Calculations on Cl2CrK [C2/m] with r2SCAN+rVV10 yield a mass per unit volume of 2.57 g/cm3, a ΔE vs. competing phases of 316 meV atom⁻¹ and a cohesion energy of 3.22 eV per atom.
With r2SCAN, we obtain for IrOsTi2 [P4/mmm] a mass per unit volume of 13.49 g/cm3, a ΔE vs. competing phases of 36 meV atom⁻¹, a cohesion energy of 6.99 eV per atom and a density of states at the Fermi level of 0.63 per eV per atom.
With r2SCAN+U, we obtain for As3LaMn3Na3O15 [P63/m] a mass per unit volume of 4.22 g/cm3 and a ΔE vs. competing phases of -19 meV atom⁻¹.
With r2SCAN, we obtain for BiO4Tl5 [P1] (no spin) a mass per unit volume of 8.88 g/cm3 and a cohesion energy of 3.18 eV per atom.
Calculations on Br2Cs3CuF3 [C2/m] with r2SCAN yield a mass per unit volume of 4.41 g/cm3, a ΔE vs. competing phases of 52 meV atom⁻¹ and a cohesion energy of 3.40 eV per atom.
With r2SCAN, we obtain for Cr3O16Se9Si11 [P-3m1] a mass per unit volume of 3.32 g/cm3, a ΔE vs. competing phases of 24 meV atom⁻¹ and a cohesion energy of 5.43 eV per atom.
Calculations on Nb6O13 [C2/m] with r2SCAN yield a mass per unit volume of 4.90 g/cm3, a ΔE vs. competing phases of 32 meV atom⁻¹, a cohesion energy of 6.77 eV per atom and a density of states at the Fermi level of 0.35 per eV per atom.
In the lab, RuAl2 (Fddd) shows a density of 6.206 g/cm³ (X-ray). Calculations on RuAl2 [Fddd] with PBE yield a mass per unit volume of 6.11 g/cm3 and a cohesion energy of 5.23 eV per atom.